DFT results

## NaGaSi2O6 (P43212), Na self-interstitial (Na(i))
r2SCAN results
binding energy of one added Na atom: -0.88 eV
volume that one added Na atom takes up: 22.1 Å³
voltage for one added Na atom: -0.88 V
change of the cell's net moment with one Na atom added: 0.00 μB
voltage at which the first Na enters: -0.88 V